r2SCAN run on MgTi2Au (P21) finished: formation energy = -0.3 eV/atom
r2SCAN+U run on Cu5FeRh6O13 (P3m1) finished: density = 6.84 g/cm³, energy above competing phases = 15 meV/atom
r2SCAN run on V2GaSn (P-6m2) finished: net magnetic moment = 0.1 μB/atom
r2SCAN run on W4Fe2Ge (tungsten iron germanide) (No. 139) (remark: the magnetic order is undecided) finished: largest atomic moment = 2.81 μB, magnetisation = 0.60 T, size of the spin polarisation at Fermi level = 16 %, lead of parallel spins over the best other order = 0.0 meV per magnetic atom
HSE06+D3 run on CuAg3TeS (No. 4) finished: formation energy = -0.1 eV/atom
r2SCAN+U run on Sr2CrOsO6 (strontium chromium osmium oxide) (No. 148), (11-20) face finished: surface energy = 1.6 J/m2
r2SCAN run on BeMnF6 (P21/m) finished: mass that the first step gives off as F2 = 10.7 %
r2SCAN+U run on CuRh2O3 (copper rhodium oxide) (No. 156) finished: formation energy = -0.6 eV/atom